According to HISS, a near-interface Si dangling bond with two Si and one Ge back-bonds in the HfO2/SiO2/Si-strained Si0.75Ge0.25(001) stack (0.4 Å into the Si0.75Ge0.25 from interface 1, the upper (001) face of Si0.75Ge0.25 against SiO2, total charge 0, reaction: Si• + HCl → Si-Cl + H) (remark: one path at one site in one model; an end point may not be fully relaxed; not checked against measurements) has an energy of the separated products relative to the separated reactants of 0.41 eV.